We ran PBEsol on HSE06 geometries on B on C's site next to B on Si's site in 4H-SiC (space group P63mc) (4H polytype, charge -1, spin 1/2, on the hexagonal site of Si and the quasi-cubic site of C, about Cs symmetry, nucleus: C with 4 Si at 1.88 to 1.91 Å, 3.14 Å from the atom with the most spin, mean of 2 alike) and found that its isotropic ¹³C hyperfine coupling constant is 7.27 MHz, its dipolar ¹³C hyperfine coupling constant T (A∥ = a_iso + 2T) is 3.99 MHz and its spin density integrated over the atom's Voronoi cell is 0.037 electrons.